Calculated properties

Si-site Ti at the symmetric tilt grain boundary with (112) boundary plane and [1-10] tilt axis in C11b MoSi2, substitutional at the most open Si site, one solute per 0.82 nm²
functional: r²SCAN
remark: not checked against measurements
E_seg vs. substitutional solute in bulk MoSi2 (E_seg < 0: segregation favored): -0.34 eV